Simulation summary

formula, theory, remark, result
AlN (000-1) with a ScCu₂Ga overlayer, DFT-r2SCAN, -, γ_int 1.25 J/m2
P4/mbm Ta3B2(100) on Fddd Sc2S3(001), r2SCAN+rVV10 with HSE06 band edges, this method failed a lab check: a barrier's change between two metals on one substrate, Ec − EF at the interface 0.13 eV; EF − Ev at the interface 1.80 eV
Nb(110) on Ti-ended Ti2AlC(0001) (211 MAX structure), r2SCAN+rVV10, -, ideal work of separation 4.54 J/m2; work of adhesion Wad (at most 2γ_metal) 4.54 J/m2; contact angle 34 °; film–substrate separation 2.50 angstrom
film of hexagonal ZnS (0001)A [4H polytype] on Mg₂Ge (111), r2SCAN+rVV10 with HSE06 band edges, -, valence band step from Mg₂Ge to ZnS -1.87 eV; conduction band step from Mg₂Ge to ZnS 1.15 eV
"HfO₂ with a largely disordered LaRu metal gate, interfacial oxygen 4.5 nm⁻²", r2SCAN with HSE06 band edges, a learned potential made the glass; doubtful, EF − Ev at the interface 4.56 eV
CdSe (0001) with an In overlayer, r2SCAN with HSE06 band edges, this method failed a lab check: a barrier's change between two contacts on one III–V crystal; this method failed a lab check: a barrier's change between two nitrides or other such compounds on Si or Ge, Ec − EF at the interface -0.09 eV; EF − Ev at the interface 1.50 eV
"Al₂O₃ with a largely disordered Tl₃Mo metal gate, interfacial oxygen 4.5 nm⁻²", DFT-r2SCAN, a learned potential made the glass; this method failed its lab check, "effective gate work function φm,eff 4.509 eV"
ScPt on AlN(0001), DFT-r2SCAN, -, γ_int 1.79 J/m2
BP (100) on hexagonal CdSe (10-10), r2SCAN+rVV10, -, ideal work of separation 1.52 J/m2; shortest interfacial contact distance 2.04 angstrom; interface dipole potential step ΔV 0.80 eV
BaWO₄ (001) covered by Cu (100), r2SCAN+rVV10 with HSE06 band edges, this method failed a lab check: a barrier's change between two metals on one substrate, Ec − EF at the interface 1.55 eV; EF − Ev at the interface 4.66 eV
Cr₂AlC (0001) on ZnTe (110), r2SCAN+rVV10, -, shortest interfacial contact distance 2.45 angstrom; interface dipole potential step ΔV 0.54 eV
AlP (110) with a Mo₃Si overlayer, DFT-r2SCAN, -, γ_int 1.55 J/m2